DFT results

formula; symmetry; case; functional; remark; result
Sn4GeS5Se5; -; neutral S vacancy (site 2 of 5) in a sheet, 30-atom cell; HSE06; -; "calculated largest gap near E_F 1.568 eV; calculated energy gap between occupied and unoccupied states 1.568 eV"
Ag2PdO2; C2/m; neutral Ag vacancy, 35-atom cell; HSE06; doubtful: the k-mesh, or the interpolation on it, may be too coarse; calculated largest gap near E_F 1.466 eV